DFT results

MoBr4 adsorbed on the Mo(321) surface by RPBE//rev-vdW-DF2 (remark: the same calculation in rev-vdW-DF2 missed its lab check) → adsorption energy (negative if bound) -4.36 eV, formation energy (against Mo(s), HBr(g) and H2(g)) -5.40 eV
di-sec-butylamine adsorbed on α-cristobalite SiO2(101) with 4.9 single silanols per nm², 0.61 intact molecules per nm² by r2SCAN+rVV10 (remark: this method missed its lab check) → adsorption energy (negative if bound) -1.13 eV
EtSH adsorbed on hydroxylated wurtzite ZnO(0001), with 5.6 bridging OH per nm², 0.92 intact molecules per nm² by HSE06-D3//r2SCAN+rVV10 (remark: not checked against measurements; the slab has an unscreened polarization field; at best metastable, as a reacted form is lower in r2SCAN+rVV10; a bond of the surface opens) → adsorption energy (negative if bound) -0.72 eV
NH3 on hydroxylated monoclinic ZrO2(001) with 7.5 bridging OH per nm², 0.93 intact molecules per nm² by rev-vdW-DF2//r2SCAN+rVV10 (remark: not checked against measurements) → adsorption energy (negative if bound) -0.99 eV
cyclo[CH(SiI3)CHCHCHCH] adsorbed on Ni/Si-terminated NiSi(010) (axes b < a < c) by RPBE//rev-vdW-DF2 (remark: the same calculation in rev-vdW-DF2 missed its lab check) → adsorption energy (negative if bound) -0.66 eV, formation energy (against HI(g), SiH4(g), CH4(g) and H2(g)) 4.21 eV
Mo(CO)6 adsorbed on the amorphous HfO2 surface carrying 6.7 OH per square nanometre, 0.84 intact molecules per nm² by ωB97M-V//r2SCAN+rVV10 (remark: not checked against measurements; one small patch, and a learned potential made the glass) → adsorption energy (negative if bound) -0.81 eV
C2H2 on B-precovered Ir(111) (23.3 B/nm²), slab area 1.03 × 10⁻¹⁴ cm² per cell by optB88-vdW//rev-vdW-DF2 (remark: the same calculation in rev-vdW-DF2 missed its lab check on clean surfaces; the surface itself rearranges; the layer rearranges into a higher form than its reference, and a lower one may exist; the search may have missed a lower arrangement of the layer) → adsorption energy (negative if bound) -3.89 eV, change in adsorption energy from the clean surface (positive if weaker) -1.00 eV
MeOH adsorbed on bare α-Al2O3(0001), 0.73 intact molecules per nm² by RPA@PBEsol//r2SCAN+rVV10 → adsorption energy (negative if bound) -1.49 eV
ZrCp(NMe2)3 adsorbed on Si(100)-(2×1), with one Cl on each dimer atom, 0.85 intact molecules per nm² by rev-vdW-DF2//r2SCAN+rVV10 (remark: not checked against measurements; the gap nearly closes, so it's sensitive to the cell and method) → adsorption energy (negative if bound) -0.57 eV
cyclo[CH(SiH3)CHCHCHCH] on Si-terminated C54 TiSi2(111) by r2SCAN+rVV10//rev-vdW-DF2 (remark: the same calculation in rev-vdW-DF2 missed its lab check; some starts fell apart, so it may be short-lived) → adsorption energy (negative if bound) -0.67 eV, formation energy (against SiH4(g), CH4(g) and H2(g)) 6.09 eV
octafluorocyclobutane adsorbed on TiN(111), with a full layer of O in the places of the next N, 1.08 intact molecules per nm² by r2SCAN+rVV10 (remark: not checked against measurements; an idealized termination) → adsorption energy (negative if bound) -0.42 eV
RuCp2 adsorbed on Ge(100)-(2×1), with one H on each dimer atom, 0.78 intact molecules per nm² by RPBE-D3//r2SCAN+rVV10 (remark: not checked against measurements) → adsorption energy (negative if bound) -0.53 eV
AlMe2Cl adsorbed on chlorinated rutile TiO2(110), with 2.6 terminal Cl and 2.6 bridging Cl per nm², 0.87 intact molecules per nm² by RPBE-D3//r2SCAN+rVV10 (remark: not checked against measurements; depends on the slab's thickness; counts from the monomer, though the vapour can be largely dimers; at best metastable, as a reacted form is lower in r2SCAN+rVV10) → adsorption energy (negative if bound) -1.32 eV
atomic I adsorbed on Mo/Si-terminated tetragonal MoSi2(110) by optB88-vdW//rev-vdW-DF2 (remark: the same calculation in rev-vdW-DF2 missed its lab check) → adsorption energy (negative if bound) -2.90 eV, formation energy (against HI(g) and H2(g)) -1.82 eV
(2,4-dimethylpentadienyl)(ethylcyclopentadienyl)ruthenium adsorbed on bare Cu2O(111), 0.81 intact molecules per nm² by RPBE-D3//r2SCAN+rVV10 (remark: not checked against measurements; the surface is metastable, as it has a lower form) → adsorption energy (negative if bound) -2.06 eV
C2H6 adsorbed on the chlorine-terminated Si0.5Ge0.5(100) surface with a (2×1) dimer reconstruction and a single Cl on each dimer atom, 0.82 intact molecules per nm² by rev-vdW-DF2//r2SCAN+rVV10 (remark: not checked against measurements; one random arrangement of the alloy) → adsorption energy (negative if bound) -0.15 eV
ethanethiol adsorbed on clean MgO(100), 0.71 intact molecules per nm² by rev-vdW-DF2//r2SCAN+rVV10 (remark: not checked against measurements) → adsorption energy (negative if bound) -0.44 eV
BuOH adsorbed on Ru(0001), with a full layer of H in fcc hollows, coverage 0.99 per nm², intact by vdW-DF2 (remark: not checked against measurements) → adsorption energy (negative if bound) -0.44 eV
incoming Cl atom adsorbed on Rh(211) with 23.4 Si per nm² already on the surface, slab area 1.07 × 10⁻¹⁴ cm² per cell by optB88-vdW//rev-vdW-DF2 (remark: the same calculation in rev-vdW-DF2 missed its lab check on clean surfaces; the surface itself rearranges; the layer rearranges into a lower form than its reference; an adsorbed state may be short-lived; the layer has a lower arrangement that the search missed) → adsorption energy (negative if bound) -3.44 eV, change in adsorption energy from the clean surface (positive if weaker) 0.40 eV
Hf(OMe)4 adsorbed on amorphous Si3N4 with 4.3 NH2 and 4.3 NH per nm², 0.86 intact molecules per nm² by rev-vdW-DF2//r2SCAN+rVV10 (remark: not checked against measurements; one small patch, and a learned potential made the glass; counts from the monomer, though the vapour can be largely dimers; the surface is metastable, as it has a lower form) → adsorption energy (negative if bound) -1.97 eV
CH3CCH/NiAl(110) adsorption system (Al/Ni-terminated, 12.8 Al/nm² preadsorbed), slab area 0.94 × 10⁻¹⁴ cm² per cell by rev-vdW-DF2 (remark: this method missed its lab check on clean surfaces) → adsorption energy (negative if bound) -1.83 eV, change in adsorption energy from the clean surface (positive if weaker) 0.18 eV
HNEt2 adsorbed on bare W(110), 0.88 intact molecules per nm² by rev-vdW-DF2 (remark: the same calculation in r2SCAN+rVV10 missed its lab check) → adsorption energy (negative if bound) -1.42 eV